Calculated properties

compound  system  theory  remark  result
hydroxylated monoclinic ZrO2(001), with 7.5 bridging OH per nm²  surface O atom (bonded to H and 2 Zr, and to Hf of the adsorbate; 0.2 Å above the adsorbate-free surface's top heavy atom) beside the adsorbed product of the step O-HfCl3* + H2O → O-HfCl2(OH)* + HCl (earlier: HfCl4 binds at O-H and loses Cl as HCl), coverage 0.93 per nm²  PBEsol ΔSCF on r²SCAN+rVV10 geometries  its lab check passed, but had no case like this; the product may have lower forms  core-level O 1s binding energy (from the vacuum level of the adsorbate-free surface, calibrated to one measured line) 537.06 eV; core-level O 1s binding-energy shift (relative to the substrate's own line) 1.93 eV
bare anatase TiO2(101)  surface O atom (bonded to 2 Ti, and to Al of the adsorbate; 0.1 Å above the adsorbate-free surface's top heavy atom; one of 2 alike) beside the adsorbed product of the step AlMe2* → AlMe* + Me* (earlier: AlMe3 monomer dissociates at its bond to Me), coverage 0.86 per nm²  r²SCAN ΔSCF on r²SCAN+rVV10 geometries  its lab check passed, but had no case like this; the product may have lower forms  core-level O 1s binding energy (from the vacuum level of the adsorbate-free surface, calibrated to one measured line) 535.90 eV; core-level O 1s binding-energy shift (relative to the substrate's own line) 0.32 eV; initial-state part of the O 1s shift (relative to the substrate's own line) -0.25 eV; final-state (screening) part of the O 1s shift (relative to the substrate's own line) 0.57 eV
α-cristobalite SiO2(101) surface with 4.9 single silanol groups per nm²  O atom (in C6H13O3V; bonded to V) of the adsorbed product of the step O-VO(OiPr)2* + H → O-VO(OiPr)(OCMe2)* + H2 (earlier: VO(OiPr)3 binds at O-H and loses OiPr as iPrOH), coverage 0.61 × 10¹⁴ cm⁻²  HSE06 ΔSCF on r²SCAN+rVV10 geometries  its lab check passed, but had no case like this; the product may have lower forms  core-level O 1s binding energy (from the vacuum level of the adsorbate-free surface, calibrated to one measured line) 535.75 eV; core-level O 1s binding-energy shift (relative to the substrate's own line) -2.20 eV
hydroxylated (-111) facet of m-HfO2 bearing 2.3 terminal and 2.3 bridging OH groups plus 2.3 adsorbed H2O per nm²  surface O atom (bonded to 2 Hf, and to Hf of the adsorbate; 1.0 Å below the adsorbate-free surface's top heavy atom) beside reacted Hf(NMe2)4 (split into C6H19HfN3 (with H from the slab, on Hf and O) and C2H7N (with H from the slab, with no bond to the surface)), coverage 0.76 × 10¹⁴ cm⁻²  PBEsol ΔSCF on r²SCAN+rVV10 geometries  its lab check passed, but had no case like this; other products may be lower  core-level O 1s binding energy (from the vacuum level of the adsorbate-free surface, calibrated to one measured line) 534.78 eV; core-level O 1s binding-energy shift (relative to the substrate's own line) -0.11 eV
Ir(111), with a quarter layer of O in fcc hollows (2×2)  O atom (in C3CoNO4; bonded to C; O-C 1.13 Å) of reacted Co(CO)3(NO) (split into C2CoNO3 (on Ir) and CO (on Ir and O)), coverage 0.98 per nm²  RPBE ΔSCF on r²SCAN+rVV10 geometries  its lab check passed, but had no case like this; other products may be lower; a charge-transfer final state, so the main line may lie higher  core-level O 1s binding energy (from the Fermi level, calibrated to one measured line) 532.74 eV
clean β-Ga2O3(010) slab  surface O atom (bonded to 2 Ga, and to B of the adsorbate; 0.9 Å above the adsorbate-free surface's top heavy atom) beside reacted B2H6 (split into B2H5 (on O) and H (on Ga)), coverage 0.73 × 10¹⁴ cm⁻²  r²SCAN ΔSCF on r²SCAN+rVV10 geometries  its lab check passed, but had no case like this; the surface is metastable, as it has a lower form; other products may be lower  core-level O 1s binding energy (from the vacuum level of the adsorbate-free surface, calibrated to one measured line) 537.89 eV; core-level O 1s binding-energy shift (relative to the substrate's own line) 1.55 eV; initial-state part of the O 1s shift (relative to the substrate's own line) 1.14 eV; final-state (screening) part of the O 1s shift (relative to the substrate's own line) 0.41 eV
bare amorphous Al2O3  surface O atom (bonded to 2 Al, and to In of the adsorbate; 0.1 Å above the adsorbate-free surface's top heavy atom) beside reacted InMe3 (split into C2H6In (on O) and CH3 (on Al)), coverage 0.90 per nm²  r²SCAN ΔSCF on r²SCAN+rVV10 geometries  its lab check passed, but had no case like this; one small patch, and a learned potential made the glass; other products may be lower  core-level O 1s binding energy (from the vacuum level of the adsorbate-free surface, calibrated to one measured line) 535.99 eV; core-level O 1s binding-energy shift (relative to the substrate's own line) -0.88 eV; initial-state part of the O 1s shift (relative to the substrate's own line) -0.62 eV; final-state (screening) part of the O 1s shift (relative to the substrate's own line) -0.26 eV
wurtzite ZnO(10-10) face after fluorination to 11.9 F atoms per nm²  O atom (bonded to Ru, and to Zn of the surface) of intact adsorbed RuO4, coverage 0.75 × 10¹⁴ cm⁻²  HSE06 ΔSCF on r²SCAN+rVV10 geometries  its lab check passed, but had no case like this; the surface is metastable, as it has a lower form; less sure, as electrons probably drifted into a level that the hole pulls down  core-level O 1s binding energy (from the vacuum level of the adsorbate-free surface, calibrated to one measured line) 538.49 eV; core-level O 1s binding-energy shift (relative to the substrate's own line) 1.24 eV
bare (111) face of Cu2O  surface O atom (bonded to 2 Cu, and to Si of the adsorbate; 0.8 Å above the adsorbate-free surface's top heavy atom) beside reacted trisilylamine (split into H8NSi3 (on Cu and O) and H (on Cu)), coverage 0.81 × 10¹⁴ cm⁻²  HSE06 ΔSCF on r²SCAN+rVV10 geometries  its lab check passed, but had no case like this; another termination may be more stable; the surface is metastable, as it has a lower form; other products may be lower  core-level O 1s binding energy (from the vacuum level of the adsorbate-free surface, calibrated to one measured line) 536.68 eV; core-level O 1s binding-energy shift (relative to the substrate's own line) 1.01 eV
bare (10-10) face of AlN  O atom (bonded to C, and to Al of the surface; O-C 1.33 Å, O-surface Al 1.77 Å; one of 2 alike) of intact adsorbed W(CO)6, coverage 1.08 × 10¹⁴ cm⁻²  HSE06 ΔSCF on r²SCAN+rVV10 geometries  its lab check passed, but had no case like this; at best metastable, as a reacted form is lower; a bond of the surface opens  core-level O 1s binding energy (from the vacuum level of the adsorbate-free surface, calibrated to one measured line) 535.92 eV
hydroxylated rutile SnO2(110), with 4.7 terminal OH and 4.7 bridging OH per nm²  surface O atom (bonded to Sn, and to Si of the adsorbate; accepting an H bond from O; level with the adsorbate-free surface's top heavy atom) beside the adsorbed product of the step O-H* + Si2Cl6 → O-Si(SiCl3)Cl2* + HCl (SiCl3 = trichlorosilyl), coverage 0.78 per nm²  HSE06 ΔSCF on r²SCAN+rVV10 geometries  its lab check passed, but had no case like this; the product may have lower forms  core-level O 1s binding energy (from the vacuum level of the adsorbate-free surface, calibrated to one measured line) 536.28 eV; core-level O 1s binding-energy shift (relative to the substrate's own line) 0.25 eV
p(2×1)-O/W(110) (0.5 ML, threefold hollow)  O atom (in CO; bonded to C) of reacted Mo(CO)6 (split into C5MoO5 (on O) and CO (on W)), coverage 0.88 × 10¹⁴ cm⁻²  r²SCAN ΔSCF on r²SCAN+rVV10 geometries  its lab check passed, but had no case like this; other products may be lower  core-level O 1s binding energy (from the Fermi level, calibrated to one measured line) 531.17 eV
bare θ-TaN(0001), ending in Ta  O atom (in CH2O; bonded to H and C, and to Ta of the surface) of reacted HCOOH (split into CH2O (on Ta) and O (on Ta)), coverage 1.12 × 10¹⁴ cm⁻²  r²SCAN ΔSCF on r²SCAN+rVV10 geometries  its lab check passed, but had no case like this; the surface is metastable, as it has a lower form; other products may be lower  core-level O 1s binding energy (from the Fermi level, calibrated to one measured line) 532.66 eV
hydroxylated hexagonal La2O3(0001) with a surface OH concentration of 10.0 × 10¹⁴ cm⁻²  surface O atom (bonded to 2 La, and to Ta of the adsorbate; 0.2 Å below the adsorbate-free surface's top heavy atom) beside the adsorbed product of the step O-Ta(NtBu)(NEt2)2* + H2O → O-Ta(NtBu)(NEt2)(OH)* + HNEt2 (earlier: Ta(NtBu)(NEt2)3 binds at O-H and loses NEt2 as HNEt2), coverage 0.83 × 10¹⁴ cm⁻²  HSE06 ΔSCF on r²SCAN+rVV10 geometries  its lab check passed, but had no case like this; one of several forms of this termination; the surface is metastable, as it has a lower form; the product may have lower forms; a little less sure, as it converged slowly  core-level O 1s binding energy (from the vacuum level of the adsorbate-free surface, calibrated to one measured line) 532.97 eV